Relaxed structures from a DFT study of Rh on Ga's site in GaAs (F-43m)

They can include metastable forms, forms that only their symmetry keeps from distorting, and reference structures, such as a clean host or a free molecule. Many lattices were held, and may come from another functional. Learned potentials proposed many of the starting structures, and made any amorphous part.

A supercell with the defect (108 As, 107 Ga and 1 Rh atoms, charge +2), relaxed in r2SCAN:
216
Lattice="0 0 -17.0037 17.0042 0 0 0 -17.0043 0" pbc="T T T"
Ga 14.173 -14.173 -16.961
Ga 11.345 -11.345 -16.997
Ga 5.663 -5.663 -16.997
Ga 2.833 -2.833 -16.973
Rh 0.02 -0.018 -16.985
As 1.374 -15.61 -15.63
As 7.088 -15.587 -15.587
As 12.739 -15.586 -15.584
As 4.244 -12.76 -15.581
As 9.917 -12.752 -15.588
As 15.586 -12.739 -15.584
As 1.417 -9.915 -15.587
As 7.081 -9.922 -15.586
As 12.752 -9.917 -15.587
As 4.251 -7.085 -15.587
As 9.922 -7.081 -15.586
As 15.587 -7.088 -15.586
As 1.417 -4.26 -15.587
As 7.085 -4.251 -15.587
As 12.76 -4.244 -15.582
As 4.26 -1.417 -15.587
As 9.915 -1.417 -15.587
As 15.611 -1.373 -15.633
Ga 14.159 -16.964 -14.163
Ga 5.671 -14.174 -14.173
Ga 11.322 -14.157 -14.158
Ga 16.965 -14.159 -14.162
Ga 2.831 -11.331 -14.173
Ga 8.501 -11.335 -14.17
Ga 14.157 -11.322 -14.158
Ga 0.001 -8.501 -14.168
Ga 5.669 -8.502 -14.169
Ga 11.334 -8.501 -14.17
Ga 2.844 -5.677 -14.16
Ga 8.502 -5.669 -14.17
Ga 14.174 -5.671 -14.173
Ga 0.03 -2.833 -14.171
Ga 5.676 -2.844 -14.16
Ga 11.331 -2.831 -14.173
Ga 2.833 -0.03 -14.17
Ga 8.501 -0.001 -14.168
As 4.24 -15.583 -12.763
As 9.916 -15.588 -12.752
As 1.422 -12.76 -12.76
As 7.083 -12.754 -12.753
As 12.751 -12.751 -12.75
As 4.251 -9.919 -12.753
As 9.918 -9.918 -12.752
As 15.588 -9.917 -12.752
As 1.417 -7.085 -12.753
As 7.086 -7.085 -12.753
As 12.754 -7.083 -12.753
As 4.253 -4.253 -12.751
As 9.919 -4.25 -12.754
As 15.584 -4.24 -12.764
As 7.085 -1.417 -12.753
As 12.76 -1.422 -12.761
As 15.586 -15.586 -12.74
As 1.417 -1.417 -12.744
Ga 11.34 -16.994 -11.339
Ga 2.831 -14.174 -11.333
Ga 8.5 -14.169 -11.333
Ga 14.159 -14.159 -11.323
Ga 5.668 -11.336 -11.336
Ga 11.332 -11.332 -11.331
Ga 16.994 -11.34 -11.338
Ga 2.834 -8.502 -11.335
Ga 8.502 -8.502 -11.335
Ga 14.169 -8.5 -11.333
Ga 0.007 -5.663 -11.341
Ga 5.671 -5.671 -11.333
Ga 11.335 -5.668 -11.336
Ga 2.844 -2.844 -11.327
Ga 8.502 -2.834 -11.335
Ga 14.174 -2.831 -11.333
Ga 0.001 -0.001 -11.323
Ga 5.663 -0.007 -11.341
As 1.417 -15.587 -9.916
As 7.081 -15.59 -9.923
As 12.752 -15.588 -9.917
As 4.25 -12.754 -9.921
As 9.919 -12.754 -9.917
As 15.588 -12.752 -9.917
As 1.418 -9.922 -9.923
As 7.085 -9.919 -9.919
As 12.754 -9.919 -9.917
As 4.251 -7.085 -9.918
As 9.919 -7.085 -9.919
As 15.59 -7.081 -9.923
As 1.417 -4.251 -9.919
As 7.085 -4.251 -9.919
As 12.754 -4.25 -9.921
As 4.251 -1.417 -9.919
As 9.922 -1.418 -9.923
As 15.587 -1.417 -9.916
Ga 8.504 -16.999 -8.5
Ga 0 -14.17 -8.502
Ga 5.671 -14.169 -8.504
Ga 11.335 -14.169 -8.497
Ga 2.834 -11.335 -8.503
Ga 8.502 -11.335 -8.502
Ga 14.169 -11.335 -8.497
Ga 5.669 -8.502 -8.503
Ga 11.334 -8.503 -8.502
Ga 16.999 -8.504 -8.5
Ga 2.834 -5.669 -8.502
Ga 8.501 -5.669 -8.503
Ga 14.169 -5.671 -8.504
Ga 0.001 -2.836 -8.503
Ga 5.669 -2.834 -8.502
Ga 11.334 -2.834 -8.503
Ga 2.836 -0.001 -8.503
Ga 14.17 -0.001 -8.502
As 4.252 -15.588 -7.088
As 9.925 -15.59 -7.079
As 15.586 -15.586 -7.088
As 1.416 -12.752 -7.087
As 7.087 -12.754 -7.086
As 12.755 -12.755 -7.081
As 4.251 -9.918 -7.086
As 9.92 -9.92 -7.084
As 15.589 -9.925 -7.079
As 1.417 -7.081 -7.083
As 7.085 -7.085 -7.085
As 12.754 -7.087 -7.086
As 4.25 -4.25 -7.085
As 9.918 -4.251 -7.086
As 15.588 -4.252 -7.088
As 1.417 -1.417 -7.089
As 7.081 -1.418 -7.082
As 12.752 -1.416 -7.087
Ga 5.665 -16.994 -5.664
Ga 2.846 -14.157 -5.682
Ga 8.507 -14.169 -5.669
Ga 14.174 -14.175 -5.667
Ga 0.007 -11.345 -5.659
Ga 5.673 -11.332 -5.672
Ga 11.337 -11.337 -5.667
Ga 2.834 -8.501 -5.67
Ga 8.502 -8.503 -5.67
Ga 14.169 -8.507 -5.669
Ga 5.668 -5.668 -5.669
Ga 11.332 -5.673 -5.672
Ga 16.993 -5.666 -5.665
Ga 2.831 -2.831 -5.673
Ga 8.501 -2.834 -5.67
Ga 14.157 -2.847 -5.682
Ga 0 0 -5.684
Ga 11.345 -0.007 -5.659
As 1.419 -15.586 -4.265
As 7.087 -15.588 -4.252
As 4.254 -12.751 -4.253
As 1.416 -9.917 -4.252
As 7.087 -9.919 -4.25
As 4.251 -7.083 -4.25
As 9.918 -7.087 -4.25
As 15.588 -7.088 -4.252
As 7.083 -4.25 -4.25
As 12.751 -4.254 -4.253
As 9.917 -1.417 -4.252
As 15.586 -1.42 -4.265
As 12.77 -15.587 -4.234
As 9.923 -12.755 -4.249
As 15.586 -12.77 -4.234
As 12.755 -9.923 -4.249
As 1.422 -4.244 -4.244
As 4.243 -1.422 -4.244
Ga 2.842 -16.964 -2.845
Ga 0.043 -14.173 -2.831
Ga 5.681 -14.159 -2.846
Ga 11.337 -14.175 -2.83
Ga 2.846 -11.322 -2.847
Ga 8.506 -11.335 -2.835
Ga 14.175 -11.337 -2.83
Ga 0 -8.502 -2.834
Ga 5.671 -8.5 -2.835
Ga 11.335 -8.507 -2.835
Ga 2.831 -5.671 -2.83
Ga 8.5 -5.672 -2.835
Ga 14.158 -5.681 -2.846
Ga 5.671 -2.831 -2.83
Ga 11.322 -2.847 -2.847
Ga 16.964 -2.843 -2.846
Ga 8.502 -0.001 -2.834
Ga 14.172 -0.044 -2.832
As 4.264 -15.586 -1.418
As 9.916 -15.587 -1.418
As 7.087 -12.752 -1.417
As 12.77 -12.77 -1.418
As 1.42 -12.739 -1.418
As 4.252 -9.916 -1.416
As 9.925 -9.925 -1.415
As 15.586 -9.916 -1.418
As 1.417 -7.088 -1.417
As 7.081 -7.081 -1.414
As 12.752 -7.088 -1.417
As 9.916 -4.252 -1.416
As 15.586 -4.264 -1.418
As 4.24 -4.24 -1.421
As 1.371 -1.373 -1.394
As 7.087 -1.417 -1.417
As 12.739 -1.42 -1.418
As 15.656 -15.658 -1.348
Ga 2.842 -14.158 -0.04
Ga 8.502 -14.17 0
Ga 0 -11.321 0
Ga 5.666 -11.34 -0.01
Ga 2.836 -8.501 0.001
Ga 8.504 -8.504 -0.005
Ga 14.17 -8.502 0.001
Ga 0.001 -5.681 0.001
Ga 11.34 -5.666 -0.011
Ga 8.5 -2.836 0.001
Ga 14.158 -2.843 -0.04
Ga 5.68 -0.001 0.001
Ga 11.32 0 0

A supercell with the defect (108 As, 108 Ga and 1 Rh atoms, charge -1), relaxed in r2SCAN:
217
Lattice="0 0 -17.0037 17.0042 0 0 0 -17.0043 0" pbc="T T T"
Ga 2.826 -14.163 -16.992
Ga 14.145 -14.155 -16.991
Ga 0.013 -11.344 -16.991
Ga 5.679 -11.339 -16.992
Ga 2.831 -8.494 -16.992
Ga 0.017 -0.025 -16.986
Rh 0.426 -13.767 -16.583
As 7.082 -15.589 -15.589
As 12.739 -15.6 -15.59
As 4.264 -12.754 -15.591
As 9.918 -12.753 -15.587
As 15.433 -12.697 -15.552
As 1.416 -9.907 -15.587
As 7.091 -9.914 -15.583
As 12.742 -9.907 -15.583
As 4.255 -7.08 -15.584
As 9.914 -7.081 -15.587
As 15.585 -7.088 -15.589
As 1.416 -4.251 -15.588
As 7.09 -4.257 -15.588
As 12.746 -4.258 -15.587
As 4.266 -1.431 -15.585
As 9.912 -1.423 -15.587
As 15.572 -1.431 -15.59
As 1.468 -15.75 -15.533
Ga 0.013 -14.162 -14.179
Ga 5.677 -14.158 -14.173
Ga 11.339 -14.172 -14.172
Ga 2.817 -11.355 -14.187
Ga 8.507 -11.333 -14.166
Ga 0.011 -8.494 -14.172
Ga 5.664 -8.506 -14.165
Ga 11.327 -8.494 -14.172
Ga 2.837 -5.663 -14.167
Ga 8.502 -5.67 -14.169
Ga 14.171 -5.67 -14.171
Ga -0.002 -2.831 -14.173
Ga 5.679 -2.845 -14.173
Ga 11.334 -2.836 -14.171
Ga 8.499 0.001 -14.171
Ga 14.17 0 -14.176
Ga 14.138 -11.278 -14.106
Ga 2.9 -0.038 -14.104
As 9.917 -15.587 -12.753
As 15.589 -15.58 -12.771
As 4.242 -9.928 -12.762
As 7.084 -7.086 -12.752
As 12.752 -7.084 -12.752
As 9.918 -4.252 -12.751
As 15.588 -4.252 -12.753
As 7.086 -1.418 -12.752
As 12.752 -1.418 -12.755
As 4.274 -15.57 -12.73
As 1.413 -12.754 -12.74
As 12.739 -12.752 -12.738
As 7.091 -12.75 -12.748
As 9.92 -9.915 -12.749
As 15.604 -9.897 -12.729
As 1.42 -7.08 -12.749
As 4.254 -4.25 -12.749
As 1.419 -1.431 -12.738
Ga 16.997 -16.998 -11.35
Ga 2.83 -14.158 -11.327
Ga 8.503 -14.17 -11.334
Ga 14.174 -14.177 -11.346
Ga 0.012 -11.339 -11.325
Ga 5.665 -11.332 -11.339
Ga 11.327 -11.339 -11.326
Ga 2.839 -8.506 -11.34
Ga 8.501 -8.501 -11.334
Ga 14.171 -8.492 -11.325
Ga 0 -5.667 -11.334
Ga 5.669 -5.669 -11.335
Ga 11.338 -5.667 -11.335
Ga 2.831 -2.845 -11.326
Ga 8.503 -2.833 -11.335
Ga 14.17 -2.833 -11.338
Ga 5.678 0 -11.326
Ga 11.337 0 -11.338
As 1.415 -15.589 -9.922
As 7.091 -15.588 -9.913
As 12.752 -15.587 -9.921
As 9.914 -12.754 -9.914
As 15.585 -12.754 -9.921
As 4.256 -12.75 -9.914
As 1.42 -9.914 -9.913
As 7.085 -9.917 -9.919
As 12.752 -9.918 -9.918
As 4.252 -7.086 -9.92
As 9.92 -7.084 -9.918
As 15.587 -7.078 -9.912
As 1.416 -4.257 -9.914
As 7.086 -4.25 -9.918
As 12.753 -4.25 -9.918
As 4.252 -1.418 -9.918
As 9.92 -1.417 -9.918
As 15.587 -1.416 -9.922
Ga -0.001 -14.172 -8.504
Ga 5.67 -14.17 -8.501
Ga 11.333 -14.172 -8.505
Ga 2.838 -11.333 -8.497
Ga 8.502 -11.335 -8.502
Ga 14.171 -11.337 -8.503
Ga 0 -8.501 -8.5
Ga 5.67 -8.501 -8.502
Ga 11.338 -8.501 -8.501
Ga 2.835 -5.67 -8.503
Ga 8.503 -5.667 -8.501
Ga 14.17 -5.662 -8.496
Ga 5.669 -2.833 -8.501
Ga 11.338 -2.833 -8.501
Ga 17.002 -2.836 -8.506
Ga 2.832 0.001 -8.505
Ga 8.507 0 -8.497
Ga 14.169 -0.002 -8.505
As 4.251 -15.587 -7.087
As 9.921 -15.588 -7.083
As 15.584 -15.59 -7.088
As 1.417 -12.753 -7.086
As 7.09 -12.754 -7.09
As 12.747 -12.753 -7.092
As 4.255 -9.915 -7.084
As 9.919 -9.917 -7.085
As 15.588 -9.919 -7.085
As 1.416 -7.081 -7.09
As 7.086 -7.084 -7.085
As 12.754 -7.084 -7.084
As 4.252 -4.252 -7.086
As 9.92 -4.25 -7.084
As 15.587 -4.248 -7.082
As 1.417 -1.423 -7.093
As 7.086 -1.417 -7.084
As 12.753 -1.417 -7.085
Ga 2.832 -14.172 -5.666
Ga 8.499 -14.172 -5.67
Ga 14.159 -14.171 -5.677
Ga -0.001 -11.34 -5.664
Ga 5.678 -11.338 -5.678
Ga 11.335 -11.337 -5.669
Ga 2.831 -8.494 -5.677
Ga 8.503 -8.501 -5.667
Ga 14.171 -8.504 -5.667
Ga 5.669 -5.667 -5.667
Ga 11.338 -5.668 -5.666
Ga 17.002 -5.672 -5.67
Ga 2.833 -2.836 -5.67
Ga 8.503 -2.833 -5.667
Ga 14.172 -2.83 -5.663
Ga 0 -0.009 -5.676
Ga 5.666 0 -5.668
Ga 11.339 0 -5.665
As 1.414 -15.6 -4.265
As 7.083 -15.587 -4.252
As 12.754 -15.59 -4.25
As 4.266 -12.752 -4.265
As 9.912 -12.753 -4.258
As 15.572 -12.757 -4.266
As 1.421 -9.907 -4.263
As 7.086 -9.918 -4.252
As 12.753 -9.921 -4.251
As 4.252 -7.084 -4.252
As 9.92 -7.084 -4.251
As 15.588 -7.088 -4.251
As 1.417 -4.258 -4.258
As 12.753 -4.251 -4.251
As 7.086 -4.25 -4.251
As 4.249 -1.418 -4.252
As 9.919 -1.418 -4.251
As 15.585 -1.415 -4.249
Ga 0.014 -14.155 -2.859
Ga 2.899 -11.277 -2.867
Ga 14.191 -16.983 -2.813
Ga 5.658 -14.177 -2.83
Ga 11.327 -14.171 -2.845
Ga 8.501 -11.337 -2.833
Ga 14.171 -11.342 -2.833
Ga 5.679 -8.492 -2.833
Ga 11.338 -8.504 -2.834
Ga 16.998 -8.516 -2.829
Ga 2.833 -5.67 -2.834
Ga 8.508 -5.662 -2.834
Ga 14.169 -5.673 -2.835
Ga 0 -2.843 -2.844
Ga 5.666 -2.833 -2.834
Ga 11.341 -2.83 -2.833
Ga 2.828 0 -2.834
Ga 8.499 -0.002 -2.836
As 1.452 -12.695 -1.574
As 4.234 -15.581 -1.415
As 9.916 -15.59 -1.42
As 15.613 -15.563 -1.392
As 7.084 -12.754 -1.419
As 12.738 -12.757 -1.433
As 4.275 -9.896 -1.4
As 9.919 -9.919 -1.416
As 15.592 -9.935 -1.412
As 1.415 -7.087 -1.42
As 7.092 -7.078 -1.417
As 12.753 -7.088 -1.416
As 4.251 -4.252 -1.417
As 15.584 -4.254 -1.42
As 9.922 -4.248 -1.418
As 1.413 -1.431 -1.432
As 7.082 -1.416 -1.417
As 12.755 -1.415 -1.419
Ga 5.655 -16.998 -0.008
Ga 8.501 -14.172 -0.001
Ga 11.34 -11.34 -0.001
Ga 8.504 -8.501 0
Ga 14.175 -8.516 -0.006
Ga -0.001 -5.67 -0.001
Ga 5.67 -5.667 0
Ga 11.334 -5.672 -0.002
Ga 2.831 -2.831 -0.002
Ga 8.498 -2.836 -0.002
Ga 14.16 -2.843 0.001
Ga 11.328 -0.009 0
